| Formula | Symmetry | Method | Result |
|---|---|---|---|
| ZrNb5Ru6 | P2/m | r²SCAN | V/N 16.0 Å³ per atom |
| monoclinic Ba1 F7 Mg1 Ti1 | P2_1/c, no. 14 | r2SCAN+U | separation of the two highest valence bands in the VBM spin channel 0.00 eV |
| monoclinic La1 Rb2 S4 Y1 | P2/m, no. 10 | r2SCAN+rVV10 | per-atom electron population of the occupied Rb(4p) states 6.0; normalized first moment of the occupied Rb 4p projected density of states about the VBM -9.95 eV; per-atom electron population of the occupied La(5d) states 1.7; per-atom electron population of the occupied La(4f) states 0.2; normalized first moment of the occupied La 4f projected density of states about the VBM -0.69 eV; per-atom electron population of the occupied Y(4d) states 1.7 |
| monoclinic Fe1 K1 S1 Se1 | C2, no. 5 | r²SCAN | Curie temperature (Tc) 343 K; mean-field ordering temperature 1910 K; Curie–Weiss temperature -2200 K; energy width of the spin-wave spectrum 232 meV |
| Na2AgPdCl6 | P1 | r²SCAN | electron effective mass 1.60 m₀ |
| orthorhombic Mo1 W1 Zr1 | Imma, no. 74 | r²SCAN | average partial charge on zirconium by Bader partitioning 1.49 e; average partial charge on tungsten by Bader partitioning -0.89 e; average partial charge on molybdenum by Bader partitioning -0.60 e |
| C9H13NO5 | P-1 | r2SCAN+rVV10 shifted to the HSE06 gap | real part of the refractive index at 589 nm with the electric field 55° off the a axis 1.51; principal index of refraction at λ = 589 nm with vibration direction 33° from c 1.71; index of refraction at 37° to the b-axis for a wavelength of 589 nm 1.83 |
| tetragonal Ir2 La1 Mg2 | I4/mmm, no. 139 | r²SCAN | DOS(E_F) (with SOC) 0.49 per eV per atom; binding energy per atom relative to free atoms (SOC included) 4.51 eV/atom |